With r2SCAN+rVV10, we obtain for a surface Mo atom (bonded to 2 O and 10 Mo, and to Cl of the adsorbate; 1.1 Å below the adsorbate-free surface's top heavy atom) beside intact adsorbed HfCp2Cl2 on Mo(110), with half a layer of O in threefold hollows (2×1) (coverage 0.89 per nm²) a shortest bond length Mo-O of 2.03 Å, a longest bond length Mo-O of 2.12 Å, a shortest bond length Mo-Mo of 2.60 Å, a longest bond length Mo-Mo of 3.28 Å and a bond length Mo-Cl (to the adsorbate) of 2.72 Å.